{"formula": "amorphous In-Ga-Zn oxide (In:Ga:Zn = 5:1:6)", "xc": "r2SCAN meta-GGA", "remark": "a learned potential made the glass", "share of linked metal-oxygen polyhedra that share a corner [%]": 80, "share of linked metal-oxygen polyhedra that share an edge [%]": 20, "share of linked metal-oxygen polyhedra that share a face [%]": 1}
{"formula": "amorphous In_2Ga_1Zn_3O_x", "xc": "r2SCAN meta-GGA", "remark": "a learned potential made the glass", "share of linked metal-oxygen polyhedra that share a corner [%]": 82, "share of linked metal-oxygen polyhedra that share an edge [%]": 18, "share of linked metal-oxygen polyhedra that share a face [%]": 0}
{"formula": "amorphous In-Al oxide (In:Al = 2:1)", "xc": "r2SCAN meta-GGA", "remark": "a learned potential made the glass; not checked against measurements", "share of linked metal-oxygen polyhedra that share a corner [%]": 75, "share of linked metal-oxygen polyhedra that share an edge [%]": 24, "share of linked metal-oxygen polyhedra that share a face [%]": 1}
{"formula": "amorphous In_3Si_1Zn_2O_x", "xc": "r2SCAN meta-GGA", "remark": "a learned potential made the glass; not checked against measurements", "share of linked metal-oxygen polyhedra that share a corner [%]": 78, "share of linked metal-oxygen polyhedra that share an edge [%]": 21, "share of linked metal-oxygen polyhedra that share a face [%]": 1}